Calculated properties

Within r2SCAN molecular dynamics, the recoil ejection of Ni from the surface of clean (110) surface of nickel (outermost Ni atom (7 Ni–Ni bonds to the surface) given a recoil energy of 5.728 eV along the outward normal, 0.68 nm² cell, 0 K, single trajectory) is found to have a pull-back force on Ni at 13.68 fs of 2.18 eV/Å, a pull-back force on Ni at 25.4 fs of 2.24 eV/Å, a pull-back force on Ni at 41.56 fs of 1.95 eV/Å, a pull-back force on Ni at 60.96 fs of 1.45 eV/Å, a pull-back force on Ni at 80.51 fs of 1.20 eV/Å and a pull-back force on Ni at 109.64 fs of 0.76 eV/Å.